Simulation summary

Within scalar-relativistic ωB97M-V, the Ca–Pd pair (neutral atoms, isolated) (ΔE = E_pair − ΣE_atom, lowest electronic state identified) (remark: not checked against measurements) is found to have a V(r = 2 Å) of -0.687 eV.

Within scalar-relativistic Hartree-Fock, the H–Sr pair (neutral atoms, isolated) (ΔE = E_pair − ΣE_atom, lowest electronic state identified) (remark: not checked against measurements) is found to have a V(r = 0.6 Å) of 67.13 eV, a V(r = 0.7 Å) of 42.38 eV, a V(r = 0.8 Å) of 27.96 eV, a V(r = 0.9 Å) of 18.98 eV, a V(r = 1 Å) of 13.11 eV and a V(r = 1.1 Å) of 9.071 eV.

Within scalar-relativistic CCSD(T), the Y–Xe pair (neutral atoms, isolated) (ΔE = E_pair − ΣE_atom, lowest electronic state identified) (remark: not checked against measurements) is found to have a V(r = 0.4 Å) of 5662.8 eV, a V(r = 0.45 Å) of 4057.1 eV, a V(r = 0.5 Å) of 3019.8 eV, a V(r = 0.6 Å) of 1758.0 eV, a V(r = 0.7 Å) of 1040.4 eV and a V(r = 0.8 Å) of 633.5 eV.

Within scalar-relativistic LDA, the Br–Te pair (neutral atoms, isolated) (ΔE = E_pair − ΣE_atom, lowest electronic state identified) (remark: not checked against measurements) is found to have a V(r = 1.3 Å) of 63.40 eV, a V(r = 1.4 Å) of 41.79 eV, a V(r = 1.5 Å) of 26.82 eV, a V(r = 1.6 Å) of 16.48 eV, a V(r = 1.8 Å) of 4.593 eV and a V(r = 2 Å) of -0.697 eV.

Within scalar-relativistic MP2, an isolated pair of neutral Ge and I atoms (lowest electronic state found, relative to the separate atoms) (remark: not checked against measurements) is found to have a V(r = 0.8 Å) of 500.0 eV, a V(r = 0.9 Å) of 305.5 eV, a V(r = 1 Å) of 191.2 eV, a V(r = 1.1 Å) of 123.2 eV, a V(r = 1.2 Å) of 81.21 eV and a V(r = 1.3 Å) of 54.02 eV.

Within scalar-relativistic PBE0, an isolated pair of neutral Cd and Tl atoms (lowest electronic state found, relative to the separate atoms) (remark: not checked against measurements) is found to have a V(r = 0.4 Å) of 8529.1 eV, a V(r = 0.45 Å) of 5959.4 eV, a V(r = 0.5 Å) of 4308.7 eV, a V(r = 0.6 Å) of 2416.7 eV, a V(r = 0.7 Å) of 1400.4 eV and a V(r = 0.8 Å) of 834.0 eV.

Within scalar-relativistic Hartree-Fock, the Li–Xe pair (neutral atoms, isolated) (ΔE = E_pair − ΣE_atom, lowest electronic state identified) (remark: not checked against measurements) is found to have a V(r = 1.4 Å) of 13.60 eV, a V(r = 1.5 Å) of 9.860 eV, a V(r = 1.6 Å) of 7.119 eV, a V(r = 1.8 Å) of 3.702 eV, a V(r = 2 Å) of 1.956 eV and a V(r = 2.2 Å) of 1.082 eV.

the Al–Sb pair (neutral atoms, isolated) (ΔE = E_pair − ΣE_atom, lowest electronic state identified) was studied in scalar-relativistic LDA (remark: not checked against measurements), where its V(r = 0.2 Å) equals 11613.2 eV, its V(r = 0.25 Å) equals 7155.4 eV, its V(r = 0.3 Å) equals 4760.4 eV, its V(r = 0.35 Å) equals 3313.2 eV, its V(r = 0.45 Å) equals 1686.8 eV and its V(r = 0.5 Å) equals 1245.6 eV.

an isolated pair of neutral Se and Br atoms (lowest electronic state found, relative to the separate atoms) was studied in scalar-relativistic Hartree-Fock (remark: not checked against measurements), where its V(r = 2.2 Å) equals -0.818 eV.

Within scalar-relativistic LDA, the Be–Cr pair (neutral atoms, isolated) (ΔE = E_pair − ΣE_atom, lowest electronic state identified) (remark: not checked against measurements) is found to have a V(r = 1.3 Å) of 5.272 eV, a V(r = 1.4 Å) of 3.589 eV, a V(r = 1.5 Å) of 2.268 eV, a V(r = 1.6 Å) of 1.345 eV, a V(r = 1.8 Å) of -0.067 eV and a V(r = 2 Å) of -0.886 eV.

the Cd–Au pair (neutral atoms, isolated) (ΔE = E_pair − ΣE_atom, lowest electronic state identified) was studied in scalar-relativistic CCSD(T) (remark: not checked against measurements), where its V(r = 1.5 Å) equals 36.94 eV, its V(r = 1.6 Å) equals 23.50 eV, its V(r = 1.8 Å) equals 8.848 eV, its V(r = 2 Å) equals 2.625 eV, its V(r = 2.2 Å) equals 0.127 eV and its V(r = 2.4 Å) equals -0.734 eV.

the As–Cd pair (neutral atoms, isolated) (ΔE = E_pair − ΣE_atom, lowest electronic state identified) was studied in scalar-relativistic Hartree-Fock (remark: not checked against measurements), where its V(r = 0.7 Å) equals 759.6 eV, its V(r = 0.8 Å) equals 472.2 eV, its V(r = 0.9 Å) equals 295.1 eV, its V(r = 1 Å) equals 182.6 eV, its V(r = 1.1 Å) equals 114.5 eV and its V(r = 1.2 Å) equals 73.48 eV.